First-principles data

According to hybrid DFT (HSE06), CaLu2O4 (P2/m) has a theoretical lowest direct bandgap of 4.61 eV, a theoretical band-gap energy (incl. SOC) of 4.57 eV, a mass per unit volume of 7.13 g/cm3 and a ΔE vs. competing phases of 173 meV per atom. Experimentally, CaLu2O4 (CaFe2O4 type, Pnma) has a density of 8.09 g/cm³ (single crystal, X-ray diffraction).